First-principles data

Within r2SCAN meta-GGA, In vacancy with 2 added H atoms near the amorphous HfO2/amorphous In3GaZn2O8 interface (3.2 Å into the amorphous In3GaZn2O8 from interface 1) (remark: one site in one model; includes a wider rearrangement of the stack; not checked against measurements) is found to have an E_bind (>0 if bound) with respect to 2 separate H_i at 6.3 Å inside a-In3GaZn2O8, EF at the a-In3GaZn2O8 valence-band maximum of 0.35 eV.